Calculated properties

At the PBEsol level, ferroelectric lithium niobate(11-20) surface (R3c, rhombohedral) (7.7-Å-thick slab) shows a computed band gap of 2.9 eV. In experiments on bulk LiNbO3 (R3c), the optical gap is 3.78 eV (single crystal, indirect, non-reduced crystal, optical absorption).